Calculated properties

TaNbC (P3m1) by PET-OMAD-S (machine-learned potential) -> ΔEf -0.6 eV atom⁻¹
Cd5S3SeTe (R3m) by DFT (PBEsol) -> ΔEf -0.5 eV atom⁻¹